First-principles data

Within ωB97M-V/SMD//B3LYP-D4, the aqueous cleavage of the Si-Si bond of SiH2(OH)-SiH2SiH3 (a cluster model of silicon) by water (3 further explicit waters, in pure water, direct path with no adduct) (remark: this method missed its lab check) is found to have a largest free energy barrier at 25 °C measured from the reactants or any preceding minimum of 91.0 kJ mol⁻¹ and a log₁₀(k$_{TST}$/s⁻¹) per bond (pure H₂O, 25 °C) of -3.1.
the aqueous cleavage of the Si-O bond of SiF2-O in the ring SiF2O(SiH2O)3 (a cluster model of SiO2) by HF with H3O⁺ (3 further explicit waters, etchant at 1 mol/L, its parts already together, associative path) was studied in PBE0-D3(BJ)/SMD//B3LYP-D4 (remark: this method missed its lab check), where its largest free energy barrier at 25 °C measured from the reactants or any preceding minimum equals 60.1 kJ mol⁻¹ and its log10 of the Eyring rate constant per bond (s⁻¹) at 25 °C and 1 M preassociated etchant equals 2.3.